Calculated properties

We ran a collision-limit estimate on ωB97M(2)//PBE0-D3(BJ) on the gas-phase reaction Zr(MeCp)(NH2)3 → Zr(MeCp)(NH2)2 + NH2 (remark: not checked against measurements) and found that its log10(k∞,max/s⁻¹) at 200 °C is -25.2, its log10(k∞,max/s⁻¹) at 300 °C is -17.6 and its log10(k∞,max/s⁻¹) at 400 °C is -12.2. We ran a collision-limit estimate on ωB97M-V//PBE0-D3(BJ) on the gas-phase reaction ZnCl2(AsH3) → ZnCl2 + AsH3 (remark: not checked against measurements) and found that its log10(k∞,max/s⁻¹) at 200 °C is 12.1, its log10(k∞,max/s⁻¹) at 300 °C is 12.6 and its log10(k∞,max/s⁻¹) at 400 °C is 13.0. We ran a collision-limit estimate on PBE0-D3(BJ) on the gas-phase reaction AuMe3(CNMe) → AuMe3 + CNMe (CNMe: methyl isocyanide) (remark: not checked against measurements) and found that its log10(k∞,max/s⁻¹) at 200 °C is 1.6, its log10(k∞,max/s⁻¹) at 300 °C is 4.4 and its log10(k∞,max/s⁻¹) at 400 °C is 6.3. We ran a collision-limit estimate on ωB97M-V//PBE0-D3(BJ) on the gas-phase reaction Mo(NtBu)2F2 → Mo(NtBu)2F + F (remark: not checked against measurements) and found that its log10(k∞,max/s⁻¹) at 200 °C is -39.5, its log10(k∞,max/s⁻¹) at 300 °C is -29.5 and its log10(k∞,max/s⁻¹) at 400 °C is -22.4. When the gas-phase reaction ZrEt(NMe2)3 → ZrEt(NMe2)2 + NMe2 is calculated with a collision-limit estimate on r2SCAN-D4//PBE0-D3(BJ) (remark: not checked against measurements), the log10(k∞,max/s⁻¹) at 200 °C is -18.8, the log10(k∞,max/s⁻¹) at 300 °C is -12.1 and the log10(k∞,max/s⁻¹) at 400 °C is -7.3. We ran a collision-limit estimate on r2SCAN-D4//PBE0-D3(BJ) on the gas-phase reaction ScBr3 → ScBr2 + Br (remark: not checked against measurements) and found that its log10(k∞,max/s⁻¹) at 200 °C is -31.0, its log10(k∞,max/s⁻¹) at 300 °C is -22.6 and its log10(k∞,max/s⁻¹) at 400 °C is -16.7. We ran a collision-limit estimate on ωB97M(2)//PBE0-D3(BJ) on the gas-phase reaction ZnCl(Me-amd) → ZnCl + Me-amd (Me-amd: N,N'-dimethylacetamidinato) (remark: not checked against measurements) and found that its log10(k∞,max/s⁻¹) at 200 °C is -22.4, its log10(k∞,max/s⁻¹) at 300 °C is -15.2 and its log10(k∞,max/s⁻¹) at 400 °C is -10.2. When the gas-phase reaction CoCp(C4H6) → CoCp + butadiene (C4H6: butadiene) is calculated with a collision-limit estimate on PBE0-D3(BJ) (remark: not checked against measurements), the log10(k∞,max/s⁻¹) at 200 °C is -5.3, the log10(k∞,max/s⁻¹) at 300 °C is -0.9 and the log10(k∞,max/s⁻¹) at 400 °C is 2.2. We ran a collision-limit estimate on ωB97M(2)//PBE0-D3(BJ) on the gas-phase reaction HfCp2(NMe2)2 → HfCp2(NMe2) + NMe2 (remark: not checked against measurements) and found that its log10(k∞,max/s⁻¹) at 200 °C is -14.9, its log10(k∞,max/s⁻¹) at 300 °C is -8.8 and its log10(k∞,max/s⁻¹) at 400 °C is -4.6. When the gas-phase reaction Mo(cod)(CO)4 → Mo(cod)(CO)3 + CO (cod: 1,5-cyclooctadiene) is calculated with a collision-limit estimate on PBE0-D3(BJ) (remark: not checked against measurements), the log10(k∞,max/s⁻¹) at 200 °C is 0.8, the log10(k∞,max/s⁻¹) at 300 °C is 3.9 and the log10(k∞,max/s⁻¹) at 400 °C is 6.0. When the gas-phase reaction InMe → In + Me is calculated with a collision-limit estimate on CCSD(T)//PBE0-D3(BJ) (remark: not checked against measurements; spin-orbit coupling is treated only roughly), the log10(k∞,max/s⁻¹) at 200 °C is -7.8, the log10(k∞,max/s⁻¹) at 300 °C is -3.7 and the log10(k∞,max/s⁻¹) at 400 °C is -0.9. When the gas-phase reaction GeMe(OMe)3 → Ge(OMe)3 + Me is calculated with a collision-limit estimate on ωB97M-V//PBE0-D3(BJ) (remark: not checked against measurements), the log10(k∞,max/s⁻¹) at 200 °C is -19.2, the log10(k∞,max/s⁻¹) at 300 °C is -12.7 and the log10(k∞,max/s⁻¹) at 400 °C is -8.1. When the gas-phase reaction CoCl2(NMe3) → CoCl2 + NMe3 is calculated with a collision-limit estimate on PBE0-D3(BJ) (remark: not checked against measurements), the log10(k∞,max/s⁻¹) at 200 °C is 3.8, the log10(k∞,max/s⁻¹) at 300 °C is 6.1 and the log10(k∞,max/s⁻¹) at 400 °C is 7.7. When the gas-phase reaction AuMe3(PEt3) → AuMe3 + PEt3 is calculated with a collision-limit estimate on ωB97M(2)//PBE0-D3(BJ) (remark: not checked against measurements), the log10(k∞,max/s⁻¹) at 200 °C is -1.6, the log10(k∞,max/s⁻¹) at 300 °C is 2.1 and the log10(k∞,max/s⁻¹) at 400 °C is 4.7. We ran a collision-limit estimate on ωB97M-V//PBE0-D3(BJ) on the gas-phase reaction Al(vinyl)3 → Al(vinyl)2 + vinyl (remark: not checked against measurements) and found that its log10(k∞,max/s⁻¹) at 200 °C is -24.4, its log10(k∞,max/s⁻¹) at 300 °C is -16.8 and its log10(k∞,max/s⁻¹) at 400 °C is -11.4. When the gas-phase reaction Si(OMe)3(OPh) → Si(OMe)3 + OPh is calculated with a collision-limit estimate on CCSD(T)//PBE0-D3(BJ) (remark: not checked against measurements), the log10(k∞,max/s⁻¹) at 200 °C is -30.0, the log10(k∞,max/s⁻¹) at 300 °C is -21.3 and the log10(k∞,max/s⁻¹) at 400 °C is -15.2.